Simulation summary

the gas-phase reaction In(dmamp) → In + dmamp, dmamp: 1-dimethylamino-2-methyl-2-propoxo by a collision-limit estimate on ωB97M(2)//PBE0-D3(BJ) (remark: not checked against measurements; spin-orbit coupling is treated only roughly) -> upper limit of log10 k∞ (k∞ in s⁻¹) at 200 °C -24.7, upper limit of log10 k∞ (k∞ in s⁻¹) at 300 °C -17.4, upper limit of log10 k∞ (k∞ in s⁻¹) at 400 °C -12.3